DFT results

single Ag-for-Ni substitution 0.3 Å under the mixed Ni–Si termination of NiSi(111), axis convention b < a < c
functional: rev-vdW-DF2
z(Ag) − z(top atoms of clean surface): 0.43 Å
Ag off-centering distance: 0.76 Å
shortest Ag–Si distance: 2.50 Å
shortest Ag–Ni distance: 2.75 Å
Bader effective charge of Ag: -0.23 e
largest host-lattice atomic displacement u_max: 0.40 Å

MoO(NH)(OH)Cl2/β-Mo2N(001) (mixed Mo/N termination)
functional: rev-vdW-DF2
net charge of the adsorbed species by Bader analysis: -1.62 e
work function change upon adsorption at one adsorbate per 1.08 nm²: 1.16 eV
ω_max of the adsorbate (harmonic): 3669 cm⁻¹

gaseous PdMe2⁺, doublet, cation of: dimethylpalladium
functional: ωB97X-D3(BJ)
Hirshfeld partial charge on palladium: 0.83 e
Hirshfeld charge on each CH3 ligand: 0.08 e
Hirshfeld spin density on Pd: 0.62
Hirshfeld spin population of each methyl group bound to the central atom: 0.19

one Pb atom on free-standing monolayer 1H-NbS2 with one S vacancy in the upper face, where it lands from below
functional: rev-vdW-DF2
QB(Pb): 0.59 e
local magnetic moment on the Pb atom from Hirshfeld partitioning: 0.00 Bohr magnetons
total magnetisation: 0 Bohr magnetons
distance of closest approach between Pb and Nb atoms: 3.25 Å

an adlayer of MoCp on Si-terminated hexagonal MoSi2(10-11), 1.78 nm² cell
functional: optB88-vdW//rev-vdW-DF2
remark: not checked against measurements; the surface itself rearranges; may be far too high, as forms that rebuild the surface were set aside
average formation energy per adsorbate with respect to solid Mo, CH4 gas and H2 gas, 3.9 adsorbates/nm²: 4.69 eV

a-In–Ga–Zn–O with cation ratio In:Ga:Zn = 2:1:3, O atom (of a hydroxyl; neighbours In at 2.12 Å (which has 5 O), Zn at 2.24 Å (5 O), In at 2.28 Å (6 O); H at 1.009 Å; 1.01 Å from the defect) at interstitial H (charge +1; as a hydroxyl; nearest metals Zn at 2.5 Å, In at 2.7 Å, In at 2.7 Å, In at 2.7 Å and Zn at 2.9 Å)
functional: LAK ΔSCF on r2SCAN geometries
remark: a learned potential made the glass; includes a lasting rearrangement of the glass; without the cell's charged background, about 0.2 eV higher per unit of positive charge
O 1s core-level shift (CLS) from the mean O binding energy in the pristine film: 1.29 eV

Co_2 on F-terminated Si(100)-(2×1), one F per dimer atom, lowest-energy configuration found, surface reaction allowed
functional: r2SCAN+rVV10
remark: this method missed its lab check; an atom lies within the surface; it reacts with the surface, and a lower structure may well be missing; the reference is hcp Co, though this method puts fcc lower
energy per metal atom referenced to the bulk phase of the metal: 1.03 eV

low quartz (SiO2), Si-site Pd (Pd_Si), lowest formation energy configuration for each q
functional: r2SCAN meta-GGA
remark: the spin is unsure; the supercell may bias an open shell's anisotropy; not checked against measurements
lowest principal elastic dipole moment at charge 0 (positive sign: defect expands the lattice): -4.6 eV
intermediate eigenvalue of the elastic dipole tensor in charge state 0 (positive for lattice expansion): 2.8 eV
largest eigenvalue of the defect force-dipole tensor at charge 0 (positive when the defect expands the lattice): 7.0 eV

HfO2 in the tetragonal P42/nmc structure with Ba replacing 3.12% of the cations, charge-balanced by vacancies on 1.56% of the O sites, lattice-matched to the polar phase's (111) plane under -3% biaxial strain, own minimum-energy orientation, cation disorder from a single Hf31BaO63 SQS
functional: HSE06 on r2SCAN+rVV10 geometries
remark: not checked against measurements; the tetragonal cell is distorted, and is tetragonal only on average
shift of the highest occupied level from its position in the polar Pca2_1 film, using anion alignment: 0.08 eV
ΔEC relative to the polar Pca21 film (aligned at the anions): 0.42 eV

a-In-Zn-O (cation ratio In:Zn = 1:2), O atom (bonded to 1 In and 3 Zn at 1.94 to 2.12 Å) (the highest in coupling of 3 such), defect-free, melt-quenched sample 1
functional: r2SCAN with semicore states
remark: such values missed their lab check; a learned potential made the glass
oxygen-17 quadrupolar coupling C_Q: 1.72 MHz

Si-H bond breaking in SiH3-H (etch species: OH⁻, solvent: water), associative pathway, 3 additional explicit waters, etchant concentration 1 mol/L
functional: ωB97M-V/SMD//B3LYP-D4
remark: this method missed its lab check
electronic energy of the product complex relative to the isolated reactants: -94.4 kJ mol⁻¹

TiCl4 adsorbed on Si-terminated C54-TiSi2(111)
functional: rev-vdW-DF2
remark: this method missed its lab check
adsorption energy, with more negative values meaning stronger binding: -0.77 eV
formation energy relative to Ti(s), HCl(g) and H2(g): -5.57 eV